DFT results

Within SevenNet-l3i5 (machine-learned potential), intermetallic ZrGa3 (I4/mmm, tetragonal) is found to have a formation energy from the elements of -0.48 eV atom⁻¹.
Within MACE-MPA-0 (machine-learned potential), antiperovskite Ti3TlC is found to have a formation energy from the elements of -0.45 eV atom⁻¹.